Task: estimate the r2SCAN on r2SCAN+rVV10 geometries result for a surface Hf atom (bonded to 6 O, and to Cl of the adsorbate; 1.3 Å below the adsorbate-free surface's top heavy atom; one of 2 alike) beside reacted SiH3Cl (split into SiH3 (on O) and Cl (on Hf)) on bare m-HfO₂(-111) surface (coverage 0.76 per nm²) (remark: other products may be lower).
Answer: Bader charge on Hf in the ground state 2.62 e, q_Bader(Hf) with the core hole (hole charge included) 2.74 e and highest minus lowest initial-state Hf 4f7/2 core-level shift (CLS) among like atoms 0.22 eV